Calculated properties

DFT (r2SCAN) gives Si at the Σ3 (111)[1-10] symmetric tilt grain boundary of bcc Ta (areal solute density 1/0.76 nm⁻²) (remark: this method missed its lab check) an energy change on moving the solute from a substitutional site in bulk Ta to the most stable segregation site of -1.71 eV.